Simulation summary

Task: estimate the HSE06 on r2SCAN geometries result for a Zn atom (bonded to 5 O; 3.76 Å from the defect) at an O vacancy holding one H (charge -1; as H on metal; the missing O was bonded to 2 Ga and 2 Zn; nearest metals Zn at 1.3 Å, Zn at 1.6 Å, Ga at 2.3 Å, In at 2.8 Å and Ga at 3.2 Å) in InGaZnO$_4$ (amorphous, quench rate = 3 K/ps) (remark: such values missed their lab check; a learned potential made the glass; it may ionize in a larger cell; metals trap two of the electrons, and in HSE06 such forms are almost never as stable as charge +1).
Answer: QCC C_Q for Zn-67 13.1 MHz

Q: What does DFT (PBEsol) give for CoAs$_2$ (space group Pnnm, no. 58) (r2SCAN structure, axes c < a < b)?
A: The ballistic-limit conductance per cross-sectional area, current crossing the (001) plane is 0.522 ×10¹⁵ S/m², the ballistic-limit conductance per cross-sectional area, current crossing the (100) plane is 0.225 ×10¹⁵ S/m², the ballistic-limit conductance per cross-sectional area, current crossing the (010) plane is 0.245 ×10¹⁵ S/m², the ballistic-limit conductance per cross-sectional area, current crossing the (110) plane is 0.230 ×10¹⁵ S/m², the ballistic-limit conductance per cross-sectional area, current crossing the (101) plane is 0.456 ×10¹⁵ S/m² and the ballistic-limit conductance per cross-sectional area, current crossing the (011) plane is 0.461 ×10¹⁵ S/m².

Task: estimate the LAK result for 3R-Nb$_2$CS$_2$ (r2SCAN structure) (remark: without dispersion, so weakly bound layers or chains may lie too far apart).
Answer: (ρ₀λ)_a, constant mean free path 13.1 ×10⁻¹⁶ Ω m², ρ₀λ product along c (constant mean free path approximation) 183 ×10⁻¹⁶ Ω m² and resistivity-mean free path product ρλ in the constant-λ approximation (from the orientationally averaged conductivity) 18.9 ×10⁻¹⁶ Ω m²

Task: estimate the rev-vdW-DF2 result for the reaction SiCl2OH* → SiCl2* + OH* on Ru/Si-terminated CsCl-type RuSi(110).
Answer: d$_{TS}$(O-Si), breaking bond 3.09 angstrom, absolute value of the transition-state imaginary frequency, frozen slab 18 cm⁻¹, net QTAIM charge on the adsorbate in the transition state -0.56 e and ZPE correction to the forward barrier -0.02 eV

Task: estimate the harmonic transition-state theory on optB88-vdW//rev-vdW-DF2 result for the reaction IrF6* → IrF5* + F* on Ir(111) precovered with 5.8 F per nm² (1.03 nm² cell) (remark: the same calculation in rev-vdW-DF2 missed its lab check on clean surfaces' barriers; may be too fast, as any rise to the separated fragments isn't counted).
Answer: log10 of the forward rate coefficient in s⁻¹ at 200 °C 9.6, log10 of the forward rate coefficient in s⁻¹ at 300 °C 10.2, log10 of the forward rate coefficient in s⁻¹ at 400 °C 10.6 and log10 of the probability of reaction per impinging gas molecule at 300 °C, provided the layer does not block it 0.0

Q: What does RPBE//rev-vdW-DF2 give for CHCHCHC(C)CH dissociation into CHCHCH and CHCC on the Ni-terminated (100) surface of δ-Ni$_2$Si (lattice axes b < a < c) (remark: not checked against measurements)?
A: The ΔE$_r$ (each adsorbed species calculated separately) is 0.34 eV.

Task: estimate the rev-vdW-DF2//r2SCAN+rVV10 result for MoOCl4 adsorbed on amorphous SiO2 with 4.1 OH per nm² (coverage 0.69 per nm², intact) (remark: the same calculation in r2SCAN+rVV10 missed its lab check; one small patch, and a learned potential made the glass; the surface is metastable, as it has a lower form).
Answer: adsorption energy, defined as E(adsorbate/surface) − E(surface) − E(free adsorbate) -0.78 eV

Q: What does scalar-relativistic r2SCAN give for a two-atom system of uncharged Cr and Zr in free space (lowest electronic state found)?
A: The energy of the next electron configuration found above the lowest at 0.3 Å separation is 0.80 eV, the energy of the next electron configuration found above the lowest at 0.35 Å separation is 0.91 eV, the energy of the next electron configuration found above the lowest at 0.5 Å separation is 0.32 eV, the energy of the next electron configuration found above the lowest at 0.7 Å separation is 0.64 eV, the energy of the next electron configuration found above the lowest at 0.8 Å separation is 0.81 eV and the energy of the next electron configuration found above the lowest at 1.3 Å separation is 0.84 eV.